Crystal  Symmetry  Functional  per-atom electron population of the occupied K(3p) states  VBM-referenced center of mass of the occupied K 3p partial DOS [eV]  per-atom electron population of the occupied Eu(5d) states  VBM-referenced center of mass of the occupied Eu 5d partial DOS [eV]  per-atom electron population of the occupied Eu(4f) states  VBM-referenced center of mass of the occupied Eu 4f partial DOS [eV]
MnEuKO3  Cmcm  r2SCAN+U  6.0  -14.18  1.2  -3.54  6.4  -1.01